{"compound": "a-SiO2 with a surface OH coverage of 4.1 per nm²", "system": "reaction C3H9OSi* + H* → C3H10OSi at a full inhibitor layer of (dimethylamino)trimethylsilane (bound by SiMe3(NMe2) + H* → SiC3H9* + C2H7N; 2.8 per nm²), lateral cell area: 1.45 nm²", "method": "transition-state theory on rev-vdW-DF2//r²SCAN+rVV10", "remark": "r2SCAN+rVV10 missed its lab check on layers' densities and losses; one patch of a glass that a learned potential made; the slab has a lower form; with estimated vibrations", "Arrhenius activation energy of the gaseous product's desorption step, 250 °C [eV]": 0.50, "decadic logarithm of the rate constant for release of the gaseous product from the surface in s⁻¹ at 250 °C": 12.5}
{"compound": "gaseous MoCpMe(CO)3", "system": "name: tricarbonyl(cyclopentadienyl)(methyl)molybdenum", "method": "ωB97M-V without VV10//ωB97X-D3(BJ)", "μ_tot [D]": 3.56}
{"compound": "Ni2Si", "space_group": "Pnma", "system": "vacancy on the nickel sublattice, Wyckoff multiplicity 4, site symmetry .m., lowest-energy configuration found", "method": "DFT (r2SCAN)", "relaxation volume in a 144-site supercell [Å³]": -4.3}
{"compound": "aqueous reaction of water with the InN model cluster In(OH)2(H2O)-NH2 that breaks the In–N bond", "system": "microsolvated by 3 additional waters, hydrolysis in pure water", "method": "ωB97M-V/SMD//B3LYP-D4", "remark": "this method missed its lab check; the change with temperature is unreliable; the metal has fewer neighbors than in many solids, so may react far more easily than its film; the metal may hold too few waters; ωB97M-V's barriers on metals are below measured ones", "Gibbs free energy of activation ΔG‡ at 80 °C for the greatest climb from the reactants or any previously reached minimum [kJ/mol]": 48.0, "lg(k/s⁻¹) per bond from Eyring theory in pure H2O at 80 °C": 5.8, "Gibbs free energy of activation ΔG‡ at 160 °C for the greatest climb from the reactants or any previously reached minimum [kJ/mol]": 61.6, "lg(k/s⁻¹) per bond from Eyring theory in pure H2O at 160 °C": 5.5}
{"compound": "pseudomorphic Re on Pd(100)", "system": "2 monolayers", "method": "r²SCAN+rVV10", "remark": "the slab's magnetism may be an artefact", "Φ [eV]": 4.74, "shortest distance between the first layer and substrate Pd atoms [Å]": 2.76, "first-layer Bader charge per atom [e]": 0.30, "absolute Hirshfeld spin moment per atom of the top layer [μB]": 0.00, "first moment of the top layer's d-projected DOS relative to E_F [eV]": -0.72}
{"compound": "Rh", "space_group": "Fm-3m", "system": "oxygen hopping between interstitial positions, H2O and H2 partial pressures of 1 bar each, dilute-solution approximation, compound formation neglected", "method": "r²SCAN+rVV10 + harmonic transition-state theory on rescaled r²SCAN geometries and vibrations", "remark": "the same calculation in r2SCAN missed its lab check on diffusivities", "log10 P (permeability in atoms/m/s, T = 100 °C)": -45.8, "log10 P (permeability in atoms/m/s, T = 400 °C)": -16.2, "log10 P (permeability in atoms/m/s, T = 800 °C)": -2.4}
{"compound": "non-crystalline In–Ga–Zn oxide with [In]:[Ga]:[Zn] = 2:1:1", "system": "O atom (neighbours Zn at 1.95 Å (which has 4 O), In at 2.22 Å (5 O), In at 2.22 Å (6 O), Zn at 2.34 Å (5 O)), quenched, defect-free, sample ID 4, 1 eV broadening applied, energy calibrant: measured ZnO peak", "method": "r²SCAN with half a core hole", "remark": "not checked against measurements; a learned potential made the glass", "oxygen K-edge photoabsorption cross section at peak 1 of 2 [Mb]": 1.15, "O K-edge absorption cross section at the 2nd of 2 peaks [Mb]": 1.11}
{"compound": "Ni(CO)2(ads) → Ni(CO)(ads) + CO(ads) on mixed-terminated (Ni/Si) NiSi(111)", "method": "optB88-vdW//rev-vdW-DF2", "remark": "this method puts whole depositions too far uphill", "surface reaction energy ΔE, each adsorbate in its own cell [eV]": -0.34}
{"compound": "the gas-phase dissociative ionization e⁻ + GaMe3(AsH3) → GaMe2(AsH3)⁺ + CH3 + 2 e⁻", "method": "B2GP-PLYP-D3(BJ)//ωB97X-D3(BJ)", "remark": "not checked against measurements", "0 K thermochemical threshold energy [eV]": 8.42}
{"compound": "otherwise H-covered Ge(001)-2×1, with its top layer of Si", "system": "band of the Si-Cl stretch of Cl bonded to Si (one mode per cell) at the reacting site before the step Cl* + H* → HCl(g) (with both atoms from the first of two neighbouring top atoms that aren't dimerised (SiH-Cl and SiH-H); each site atom also has an outer H), lateral cell size 2.6 nm²", "method": "DFT-PBEsol", "remark": "not checked against measurements; rough, from few k-points", "IR band intensity per simulation cell (sum over both field directions parallel to the surface) [km/mol]": 6.4}
{"compound": "Ca-doped orthorhombic Pbcn HfO2 with 3.12% of cation sites doped and charge-compensating O vacancies on 1.56% of O sites", "system": "in-plane lattice fixed to the polar phase's (111) plane at +3% biaxial strain, most stable orientation of this phase, one Hf31CaO63 special quasirandom structure", "method": "r²SCAN+rVV10", "effective coordination number (ECN) of Ca": 5.3, "average length of bonds to Ca [Å]": 2.301, "effective coordination number (ECN) of Hf": 5.8, "average length of bonds to Hf [Å]": 2.090, "effective coordination number (ECN) of O": 2.9, "average length of bonds to O [Å]": 2.094}
{"compound": "the aqueous oxidation of the Ge-Ge bond of GeH(GeH3)(SiH3)-GeH3 (a cluster model of SiGe) by HO2⁻", "system": "3 further explicit waters, etchant at 1 mol/L, one-step oxidation", "method": "ωB97M-V/SMD//B3LYP-D4", "remark": "this method missed its lab check", "electronic energy change on forming the reactant complex from the isolated reactants [kJ/mol]": -28.6, "E_elec(PC) rel. to isolated reactants [kJ/mol]": -368.1}